Calculated properties

r²SCAN ΔSCF on r²SCAN+rVV10 geometries run on distorted, bare (100) slab of cubic TaN, surface Ta atom (bonded to 5 N, and to N and Si of the adsorbate; 0.4 Å below the adsorbate-free surface's top heavy atom) beside reacted SiH3(NiPr2) (split into C6H16NSi (on N and Ta) and H (on Ta)), surface concentration Γ = 0.65 nm⁻² (remark: its lab check passed, but had no case like this; the thin slab distorts; the surface is metastable, as it has a lower form; the slab is probably too thin, so it may be 0.4 eV off; other products may be lower) finished: Ta 4f7/2 chemical shift referenced to the substrate's own Ta 4f7/2 line = -0.02 eV, initial-state contribution to the substrate-referenced tantalum 4f7/2 binding-energy shift = -0.07 eV, screening component of the substrate-referenced tantalum 4f7/2 binding-energy shift = 0.05 eV
HSE06 ΔSCF on r²SCAN+rVV10 geometries run on β-Si3N4(0001) with 6.0 NH2 and 6.0 NH per nm², Ta atom (in Cl3H2NTa; bonded to N and 3 Cl, and to N of the surface) of the adsorbed product of the step N-TaCl4* + NH3 → N-TaCl3(NH2)* + HCl (earlier: TaCl5 binds at N-H and loses Cl as HCl), coverage 0.67 per nm² (remark: not checked against measurements; the product may have lower forms; less sure for a transition metal in a compound) finished: tantalum 4f7/2 core-electron binding energy shift (ΔCEBE) from Ta bonded to 5 Cl in gaseous TaCl5 = -4.75 eV
RPBE ΔSCF on r²SCAN+rVV10 geometries run on bare, unpassivated (100) TiN, Ta atom (bonded to 5 N, and to N of the surface) of intact adsorbed Ta(NMe2)5, surface concentration Γ = 0.86 nm⁻² (remark: not checked against measurements; less sure for a transition metal in a compound) finished: core-level Ta 4f7/2 binding-energy shift (relative to Ta bonded to 5 N in gaseous Ta(NMe2)5, after adding the adsorbate-free surface's work function) = -2.17 eV
r²SCAN ΔSCF on r²SCAN+rVV10 geometries run on (101)-oriented α-cristobalite SiO2 with a single-silanol surface concentration of 4.9 × 10¹⁴ cm⁻², Ta atom (in C6H19N3OTa; bonded to 3 N and O, and to O of the surface) of the adsorbed product of the step O-Ta(NMe2)4* + H2O → O-Ta(NMe2)3(OH)* + HNMe2 (earlier: Ta(NMe2)5 binds at O-H and loses NMe2 as HNMe2), surface concentration Γ = 0.61 nm⁻² (remark: not checked against measurements; the product may have lower forms; less sure for a transition metal in a compound) finished: core-level Ta 4f7/2 binding-energy shift (relative to Ta bonded to 5 N in gaseous Ta(NMe2)5) = 1.37 eV, initial-state part of the Ta 4f7/2 shift (relative to Ta bonded to 5 N in gaseous Ta(NMe2)5) = 1.65 eV, final-state (screening) part of the Ta 4f7/2 shift (relative to Ta bonded to 5 N in gaseous Ta(NMe2)5) = -0.28 eV